With ωB97M-V/SMD//B3LYP-D4, we obtain for the second intermediate in the aqueous cleavage of the Ti-O bond of Ti(OH)3-OSi(OH)3 (a cluster model of a silicate of Ti) by HCl (3 further explicit waters, etchant at 1 mol/L, its parts already together, a path on which the metal first binds the new group; at this point: with the bond whole and a new group other than water on the metal) a Ti–O(leaving group) Wiberg bond index of 0.33, an IAO partial charge of the central Ti of 1.34 e, a leaving O atom charge (IAO) of -0.86 e and a Wiberg bond index of the newly formed Ti–Cl bond of 0.66.